DFT results

Ir3NiSi2 (P-4m2), neutral Ir-on-Si antisite, 24-atom cell; DFT (LDA); density of states within about 0.4 eV of the Fermi energy: 0.673 states/eV per atom